Rb3Mn2Br7 (I4/mmm) by r2SCAN (remark: not the ground state) → volume 32.9 Å³ per atom
K2SrZn2Se4 (C2/m) by HSE06 → volume 29.0 Å³ per atom